Simulation summary

## Ir(CH2CHCH2)(CH2CCH2) adsorbed on Si-terminated IrSi(011) (axes b < a < c) precovered with 15.3 Si per nm², 1.57 nm² cell
r²SCAN+rVV10//rev-vdW-DF2 results
remark: the same calculation in rev-vdW-DF2 missed its lab check on clean surfaces; the surface itself rearranges; the layer is metastable; it binds differently on the clean surface
change in adsorption energy relative to the clean surface (positive = weaker binding): -0.54 eV

## bismuth- and fluorine-doped TiO2 anatase (1 Bi in place of titanium and 1 F in place of oxygen in 16 formula units), Pm-symmetry configuration, lowest in energy of those found, stress σ = 0
DFT (PBEsol) results
remark: not checked against measurements; functionals give different space groups
softest optical mode frequency at Γ (48 atoms per cell, LO-TO splitting not included): 55 cm^-1
max. optical phonon freq. at Γ (48-atom cell, no NAC): 862 cm^-1